crystal & symmetry & theory & result \\
\hline
NbZr3C4 & Cmmm & r²SCAN & ε1 at 633 nm 11; dielectric loss factor ε″ at 633 nm wavelength 12 \\
KBeAmF6 & P21/m & HSE06 & computed smallest direct gap 3.83 eV \\
Os2NaK3O8 & P-3m1 & r²SCAN & largest local spin moment inside an integration sphere 0.66 μB \\
C38H32Cl4Si2 & P-1 & r²SCAN+rVV10 & electron effective mass m* 1.70 m₀ \\